Computed values

r2SCAN run on Ti4C (space group Cmce) finished: crystallographic density Dx = 4.47 g/cm3, energy relative to competing phases = 80 meV per atom, crystal binding energy relative to isolated atoms = 5.64 eV atom⁻¹, N(EF) = 0.60 per eV per atom
r2SCAN+rVV10 run on Al3RhO6 (space group R3) finished: crystallographic density Dx = 5.18 g/cm3, energy relative to competing phases = 50 meV per atom, crystal binding energy relative to isolated atoms = 6.13 eV atom⁻¹
r2SCAN run on Ba2CuTiN3 (space group Pmma) finished: crystallographic density Dx = 5.43 g/cm3, crystal binding energy relative to isolated atoms = 4.88 eV atom⁻¹
r2SCAN run on Fe6Ni2N (space group P4/mmm) finished: crystallographic density Dx = 7.62 g/cm3, energy relative to competing phases = 125 meV per atom, crystal binding energy relative to isolated atoms = 4.64 eV atom⁻¹, N(EF) = 0.66 per eV per atom
r2SCAN run on PaFe4Ni8 (space group I4/mmm) finished: crystallographic density Dx = 9.72 g/cm3, energy relative to competing phases = 37 meV per atom, crystal binding energy relative to isolated atoms = 4.97 eV atom⁻¹, N(EF) = 0.73 per eV per atom
r2SCAN+U run on V2SiO4 (space group Pnma) finished: crystallographic density Dx = 4.16 g/cm3, energy relative to competing phases = 27 meV per atom
r2SCAN run on Hf2TaC (space group P4/nmm) finished: crystallographic density Dx = 13.79 g/cm3, energy relative to competing phases = 42 meV per atom, crystal binding energy relative to isolated atoms = 7.61 eV atom⁻¹, N(EF) = 0.64 per eV per atom
r2SCAN run on Cr2Th3N6 (space group I4/mmm) finished: crystallographic density Dx = 10.15 g/cm3, energy relative to competing phases = 9 meV per atom, crystal binding energy relative to isolated atoms = 6.35 eV atom⁻¹, N(EF) = 0.24 per eV per atom
r2SCAN run on Ca3Ru (space group R-3m) finished: crystallographic density Dx = 2.57 g/cm3, energy relative to competing phases = 29 meV per atom, crystal binding energy relative to isolated atoms = 3.11 eV atom⁻¹, N(EF) = 0.61 per eV per atom
r2SCAN+U run on CuNi2PtO5 (space group Cmmm) finished: crystallographic density Dx = 8.01 g/cm3, energy relative to competing phases = 41 meV per atom, N(EF) = 0.21 per eV per atom
r2SCAN+rVV10 run on RhSbSe (space group P213) finished: crystallographic density Dx = 8.46 g/cm3, energy relative to competing phases = -133 meV per atom, crystal binding energy relative to isolated atoms = 4.42 eV atom⁻¹; vs experimental value: density = 8.56 g/cm³ (pyrite type, 298 K, ordered, X-ray density)
r2SCAN run on FeNbO4 (space group C2/m) finished: crystallographic density Dx = 4.62 g/cm3, energy relative to competing phases = -4 meV per atom, crystal binding energy relative to isolated atoms = 6.14 eV atom⁻¹